According to HSE06, a free-standing 2D crystal of GaTe has an E_vac − E_VBM of 5.63 eV.
At the PET-OMat-S (machine-learned potential) level, a Bi_Ta center (6-fold site) in Ta3CN2 (space group #8) (1 in every 18 substituted) shows a ΔE_sub of 7.41 eV.
According to ADP (force field), the (010) face of ZrNb2 (space group #69) (4.9-Å-thick slab) has a surface energy σ of 1.19 J m-2.
At the PBE+D3(BJ) level, a Ti_Sb center (site 2 of 4) in Sb4S5Se (space group #1) (1 in every 12 substituted) shows a ΔE_sub of -2.30 eV.
According to PBEsol, the (001) face of CuAl4 (space group #71) (21.1-Å-thick slab) has a work function φ of 3.98 eV.
According to PBEsol+D3(BJ), the (10-10) face of w-AlN (10.8-Å-thick slab) has a theoretical band gap of 2.68 eV. Experimentally, bulk AlN (2H, P63mc) has a band gap of 6.2 eV (300 K).
At the PBE level, the (010) face of In3Al2PAs4 (space group #8) (6.3-Å-thick slab) shows an EA of 4.62 eV.
According to LDA, FePt4Ni3 (space group #115) has a N(E) within ~0.4 eV of E_F of 1.164 states/eV per atom, a spin polarization around the Fermi energy of -27.99 % and a largest atomic spin magnetic moment of 2.932 Bohr magnetons.
According to vdW-DF-cx, the (001) face of VO2(R) (5.6-Å-thick slab) has a total magnetic moment per atom of 0.33 Bohr magnetons per atom.
At the PBE level, a neutral V vacancy in a sheet of ZrV2O6H2 (33-atom cell) shows a geometric thickness (center to center of the outermost atoms) of 6.516 Å, an average outward relaxation of the first-neighbor shell around the defect of -0.680 Å and a max. displacement of host atoms of 1.729 Å.
At the PBE+D3(BJ) level, 3R-NbS2 shows a V/N of 18.5 Å³ per atom.
According to LDA, the (100) face of GeSi3 (space group #42) (film thickness: 7.8 Å, termination: H) has an EA of 3.39 eV.